First-principles data

Crystal & Space group & System & Theory & Result \\
\hline
rhombohedral Ga$_4$AlN$_4$P & R3m & neutral nitrogen monovacancy (site 2 of 4), 30-atom cell, chemical potentials of the pure elements & PBEsol & E$_{form}$ 3.49 eV \\
Ag5W3 & Im-3m & - & PET-OMat-S (machine-learned potential) & ΔH$_f$ 1.03 eV atom⁻¹ \\
tetragonal BaPt$_2$S$_3$ & P4$_1$2$_1$2 & barium-site calcium, on 1 of 4 sublattice sites & PET-OMat-S (machine-learned potential) & substitutional energy 0.86 eV \\
PtSeS & - & freestanding sheet & HSE03 & calculated electronic band gap 1.99 eV \\